DFT results

Q: What does DFT (PBEsol) give for GaCu2BSe4 (space group I-4)?
A: The single-crystal elastic constant C13 is 68.19 GPa, the single-crystal elastic constant C33 is 117.0 GPa, the single-crystal elastic constant C44 is 49.50 GPa, the isotropic Poisson ratio (VRH) is 0.304, the isotropic aggregate VP is 4.864 km s⁻¹ and the isotropic aggregate VS is 2.580 km s⁻¹.

Q: What does rev-vdW-DF2 give for ordered W0.5Mo0.5SeTe (space group P-6m2)?
A: The single-crystal elastic constant C13 is 12.34 GPa, the single-crystal elastic constant C33 is 50.15 GPa, the single-crystal elastic constant C44 is 19.27 GPa and the isotropic Poisson ratio (VRH) is 0.195.

Task: estimate the DFT (PBEsol) result for Ca4PSbO (space group I4mm).
Answer: single-crystal elastic constant C13 27.98 GPa, single-crystal elastic constant C33 93.59 GPa and single-crystal elastic constant C44 34.53 GPa

Q: What does DFT (PBEsol) give for ordered Mg0.25Cd0.5Zn0.25Te (space group I-4)?
A: The single-crystal elastic constant C13 is 35.90 GPa, the single-crystal elastic constant C33 is 55.41 GPa, the single-crystal elastic constant C44 is 20.94 GPa and the isotropic Poisson ratio (VRH) is 0.338.